Computed values

Compound & System & Method & Length of the shortest bond between central Sb and ligand Cl [Å] & Longest centre–ligand distance r_max(Sb–Cl) [Å] & Sb–O separation [Å] & Angle subtended at Sb by two Cl atoms [deg] & Cl-Sb-O bond angle (min.) [deg] & Widest angle at antimony between Sb–Cl and Sb–O bonds [deg] \\
\hline
gaseous SbCl2(OiPr)⁻ & doublet, anion of: dichloro(isopropoxo)antimony & ωB97X-D3(BJ) & 2.585 & 2.615 & 1.962 & 171 & 88 & 89 \\